Computed values

[DFT (PBE)] Ti3IrSi4 [Pm], -0.75% uniaxial strain along [100]: average DOS within approximately ±0.2 eV of the Fermi level = 0.568 states/eV per atom